{"compound": "monoclinic RbPuTiBr6", "space_group": "No. 15", "method": "r2SCAN+U", "closest Ti–Br contact distance [angstrom]": 2.73, "closest Pu–Br contact distance [angstrom]": 2.88, "closest Rb–Br contact distance [angstrom]": 3.44}